gas-phase conversion of SiH$_{2}$I$_{2}$ to SiHI$_{2}$N(CH$_{3}$)$_{2}$ via protonolysis by HN(CH$_{3}$)$_{2}$ with release of H$_{2}$ by ωB97X-D3(BJ) -> d(Si–N) of the new bond in the first product 1.70 Å, MBO(Si–N) for the new bond in the first product 1.25, Hirshfeld partial charge on the Si atom of the first product 0.29 e, interatomic distance for the second product's new H-H bond 0.76 Å, MBO(H–H) for the new bond in product 2 1.00
2×1-reconstructed Si(100) surface with each dimer atom capped by a single hydrogen atom, reaction Si-H* + B(OEt)3 → Si-B(OEt)2* + EtOH (ligand exchange on a hydrogen-ended surface), lateral cell size 1.18 nm² by r2SCAN+rVV10 -> TS bond length of the new H-O bond 1.02 Å, TS bond length of the new B-Si bond 2.82 Å, TS bond length of the scissile Si-H bond 2.22 Å, TS bond length of the scissile B-O bond 1.53 Å, lower limit of the transition-state imaginary vibrational frequency 271 cm⁻¹
ZB gallium monoarsenide, Ir substitutional on Ga, charge 0, spin 1, about Cs symmetry, nucleus: As with 1 Ir at 2.41 Å and 3 Ga at 2.46 to 2.47 Å, 2.41 Å from the atom with the most spin by r2SCAN on HSE06 geometries (remark: the ground state is unsure; the isotropic part lacks core polarization; in a test radical the isotropic part was over 25% off the all-electron value) -> ⁷⁵As isotropic hfcc 111 MHz, axial hyperfine interaction parameter b for ⁷⁵As (where A∥ = a + 2b) 17.8 MHz
α-Al2O3 [R-3c], La on Al's site next to Zr on Al's site, charge +2, spin 1/2, about C1 symmetry, nucleus: O with 4 Al at 1.83 to 1.97 Å, 2.73 Å from the atom with the most spin by r2SCAN on HSE06 geometries -> ¹⁷O quadrupole coupling constant 1.97 MHz, N↑ − N↓ in the atom's Voronoi cell 0.032 electrons
antiparallel bilayer of GaSe-type AlS on GaS sliding from AbbA BaaB to AbbA CbbC stacking, bottom-up stacking notation, uppercase anions, strained into a commensurate 1×1 cell by optB86b-vdW (remark: not checked against measurements) -> unit cell length a 3.577 Å, change in the electrostatic potential offset (upper vacuum plateau minus lower) 25.1 mV, out-of-plane 2D switchable polarisation (magnitude of ΔP$_{z}$/2) 0.111 pC/m, peak interlayer shear stress (out of AbbA BaaB stacking) 274 MPa
an extra Ge atom in amorphous ZrO2, charge +1, Fermi level at mid-gap, mean over cells' lowest sites by PBEsol on r2SCAN geometries (remark: not checked against measurements; a learned potential made the glass; charge or spin leaves the guest in some cells) -> solution energy relative to bulk Ge 1.09 eV, E$_{sol}$ vs. isolated Ge atom -3.06 eV
glassy HfOF$_{2}$, reaction HfBr3* + F* + SiBr4(g) → HfBr4* + SiFBr3(g) at a top Hf atom (originally bonded to 6 F), A = 1.39 nm² per surface cell by r2SCAN+rVV10 (remark: not checked against measurements; a state may be metastable; one site of one small amorphous model) -> reaction energy of ligand uptake 0.12 eV
amorphous In-Zn-O with In:Zn = 1:5, O atom (bonded to 2 In and 2 Zn; 2.97 Å from the defect) at an O vacancy holding two H (charge +2; as one H on metal and a hydroxyl; the missing O was bonded to 4 Zn; nearest metals Zn at 1.7 Å, Zn at 2.0 Å, Zn at 2.2 Å, Zn at 2.6 Å and In at 3.1 Å) by r2SCAN (remark: such values missed their lab check; a learned potential made the glass; includes a lasting rearrangement of the glass) -> ¹⁷O quadrupolar coupling constant C_Q 2.39 MHz, quadrupole asymmetry parameter η 0.64
ordered Mg$_{0.5}$Zn$_{0.5}$Se [No. 115], Pd substitutional on Zn, ordered alloy by r2SCAN+rVV10 with HSE06 band edges -> q$_{max}$ (stable charge states) 1 e
Ir(111), with a quarter layer of O in fcc hollows (2×2), band of the C-C stretch of CH bonded to two C and Ru (mixed with the bend of CH bonded to two C and Ru; C-C stretch of CH2 bonded to two C; the highest in wavenumber of 4 such; one mode per cell) at the reacting site after the step Ru(EtCp)2 → C14H17Ru* + H* (Ru(EtCp)2 dissociates at a C-H bond of an ethyl's CH3), 1.0 nm² cell by r2SCAN+rVV10 (remark: not checked against measurements; the product may have lower forms) -> infrared band strength per cell for out-of-plane polarisation 0.3 km/mol
second intermediate for Si-N bond breaking in silicon nitride wet etching (cluster model Si(NHSiH$_{3}$)(NH$_{2}$)$_{2}$-NH$_{2}$, aqueous, H2O attack assisted by NH$_{3}$), 3 further explicit waters, etchant at 1 mol/L, associative path; at this point: adduct by ωB97M-V/SMD//B3LYP-D4 -> Si-N WBO (bond to leaving group) 0.73, IAO charge on the central Si atom 1.72 e, partial charge on the leaving nitrogen from intrinsic atomic orbital analysis -1.00 e, Wiberg bond order of the new Si–O bond 0.71
hafnium(IV) oxide [No. 29], pair made of a Ta substitutional on Hf and an Al substitutional on Hf, charge -1, spin 1/2, about C1 symmetry, nucleus: Al with 6 O at 1.89 to 2.10 Å, part of the defect, 3.73 Å from the atom with the most spin by HSE06 (remark: the electron may be partly the host's own) -> N↑ − N↓ in the atom's Voronoi cell 0.000 electrons
Ni$_{2}$Al$_{3}$ [No. 164], D5_13, shear on the (11-20) plane in the [0001] direction, remaining stresses relaxed to zero by r2SCAN (remark: the indices depend on the axes' setting, which may be turned 180° about c from the usual one) -> E$_{strain}$ at shear strain γ = 1.4% 0.9 meV/atom, E$_{strain}$ at shear strain γ = 3.5% 5.3 meV/atom, E$_{strain}$ at shear strain γ = 7% 20.8 meV/atom, E$_{strain}$ at shear strain γ = 10.5% 45.6 meV/atom, E$_{strain}$ at shear strain γ = 14% 78.6 meV/atom, E$_{strain}$ at shear strain γ = 17.5% 118.1 meV/atom
amorphous oxide with a metal composition of In:Ga:Zn = 1:4:1, O atom (neighbours Ga at 1.80 Å (which has 4 O), Ga at 1.83 Å (4 O); 2.56 Å from the defect) at interstitial H (charge -1; as H on metal; nearest metals Ga at 1.7 Å, Zn at 1.9 Å, Ga at 2.5 Å, Ga at 2.6 Å and Ga at 3.2 Å) by r2SCAN ΔSCF (remark: not checked against measurements; a learned potential made the glass; usually not the lowest form at this charge; without the cell's charged background, about 0.2 eV higher per unit of positive charge) -> oxygen 1s core-level binding energy minus its mean value in the film without defects -0.72 eV
nickel monoaluminide [No. 221], isolated [100] wire in vacuum, 2.33 nm in diameter,, wire stoichiometry Al$_{52}$Ni$_{52}$, 104 atoms in the 1D unit cell by RPBE on rescaled r2SCAN geometries (remark: this method missed its lab check on elements' work functions) -> electron work function 4.28 eV
W diffusion along the coincidence interface of Ru(0001) with N-terminated TiN(111), matched at 16:13 surface cells, rotated by 13.9°, TiN strained by 0.3% and 0.3% by RPBE (remark: the same calculation in r2SCAN missed its lab check; an idealized interface) -> activation enthalpy of diffusion in the [2-1-10] direction, including any defect formation enthalpy 3.24 eV, activation enthalpy of diffusion in the [01-10] direction, including any defect formation enthalpy 3.24 eV, change in diffusion activation energy from bulk to boundary (direction of lowest activation energy) -1.66 eV, activation energy in the easiest direction minus the bulk value, plus the segregation energy -2.52 eV